Simulation summary

Al(acac) adsorbed on Al-terminated RuAl(100), acac: acetylacetonate / RPBE//rev-vdW-DF2 (remark: the same calculation in rev-vdW-DF2 missed its lab check) / formation energy (against Al(s), CH4(g), H2O(g) and H2(g)) 4.91 eV
SiO2/Si(001) (model 3), Si dangling bond (backed by three O) (charge 0; spin moment 1 μB; 3.6 Å into the amorphous SiO2 from the interface; nearest its centre are Si at 0.0 Å, O at 1.6 Å and O at 1.6 Å) in a stack / PBEsol on HSE06 geometries (remark: atoms' shifts narrowly missed their lab check; one small model of the interface) / initial-state O 1s binding-energy shift caused by the defect (one atom 3.9 Å from the defect's centre) 0.02 eV / initial-state O 1s binding-energy shift caused by the defect (mean over 2 atoms 4.0 Å from the defect's centre) 0.01 eV / initial-state O 1s binding-energy shift caused by the defect (mean over 4 atoms 4.1 Å from the defect's centre) 0.00 eV / initial-state O 1s binding-energy shift caused by the defect (one atom 4.2 Å from the defect's centre) 0.01 eV
gaseous TaHCl4⁺, doublet, cation of: tetrachlorohydridotantalum / ωB97X-D3(BJ) / Hirshfeld charge on the Ta atom 0.69 e / Hirshfeld charge on the H atom 0.13 e / least positive Hirshfeld charge on one Cl atom 0.04 e / most positive Hirshfeld charge on one Cl atom 0.05 e / Hirshfeld spin population on the Ta atom 0.10 / Hirshfeld spin population on the H atom 0.69
atomic F adsorbed on TiN(111), with a full layer of NH in the places of the next N, coverage of 1.08 × 10¹⁴ cm⁻² / r²SCAN+rVV10 (remark: an idealized termination; a bond of the surface opens) / net Bader charge on the adsorbate -0.68 e / work function change on adsorption 0.55 eV / magnitude of the adsorbate's Hirshfeld spin moment 0.00 μB
transition state in the aqueous cleavage of the W-O bond of WO2(OH)-OWO2OH (a cluster model of WO3) by water (helped by NH3), 3 further explicit waters, etchant at 1 mol/L, hydrolysis; at this point: W-O breaks / B3LYP-D4/C-PCM / W-O distance (bond to the leaving group) 2.794 Å / magnitude of the imaginary frequency 61 cm-1
Si2ON2 [Cmc21], Cr on Si's site / G0W0 from r²SCAN + r²SCAN relaxation energies (remark: less sure for a partly filled d or f shell; a charge may not be stable; the carriers may be the host's own; the host's gap may be too narrow; not converged with the cell's size; not checked against measurements) / transition level above valence band (+2/+1) 0.38 eV
a-Si3N4 slab terminated by NH2 (4.3 nm⁻²) and NH (4.3 nm⁻²), reaction [C2H3O2]* + MoF6 → F* + [C2H3O2]MoF5 at a full inhibitor layer of acetic acid (bound by AcOH + NH2* → C2H3O2* + NH3; 4.3 per nm²), in-plane cell area 1.16 nm² / optB88-vdW//r²SCAN+rVV10 (remark: not checked against measurements; its edge-sharing tetrahedra may be unusually reactive; one patch of a glass that a learned potential made; the slab has a lower form) / reaction energy (from the separated reactants to the adsorbed products) -0.87 eV / reaction energy (from the separated reactants to the separated products) -0.02 eV
unsupported (10-10) nanosheet of 6 cation layers taken from the wurtzite polymorph of AlN (P6_3mc), clean surface / r²SCAN+rVV10 (remark: not checked against measurements; the k-mesh can miss a band edge) / electron affinity (from the bulk band edge, mean of both faces) 1.33 eV
a free-standing (112) film of 8 cation layers cut from tetragonal (P42/nmc) Hf0.5Zr0.5O2, indexed on a 3.6 × 3.6 × 5.2 Å cell, Hf and Zr in alternate planes, with 5 H2O taken up on each face per 37 Å² cell / LDA on r²SCAN+rVV10 geometries (remark: not checked against measurements) / energy of the crystal that it was cut from relative to the bulk monoclinic (P21/c) phase 84.7 meV per cation
*Hf(NH) → *Hf + *NH on HfN(100), Hf/N-terminated / harmonic transition-state theory on rev-vdW-DF2 (remark: this method missed its lab check on barriers; the program warned about an electronic state) / log10 of the forward rate constant in s⁻¹ (200 °C) -12.9 / log10 of the forward rate constant in s⁻¹ (300 °C) -8.5 / log10 of the forward rate constant in s⁻¹ (400 °C) -5.4 / log10 of the backward rate constant in s⁻¹ (300 °C, per site at unit coverages) 10.5
a-In–Ga–Zn–O with cation ratio In:Ga:Zn = 1:3:6, O atom (bonded to 4 Zn at 1.90 to 1.98 Å), melt-quench model no. 2, without defects / r²SCAN with semicore states (remark: such values missed their lab check; a learned potential made the glass) / quadrupole coupling C_Q of ¹⁷O 1.86 MHz
the gas-phase ligand exchange Ni(CH2CHCH2)Cp + BH3 → NiHCp + BH2CH2CHCH2 / CCSD(T)//ωB97X-D3(BJ) (remark: not checked against measurements; a large T1 diagnostic) / reaction enthalpy at 298 K 148.9 kJ/mol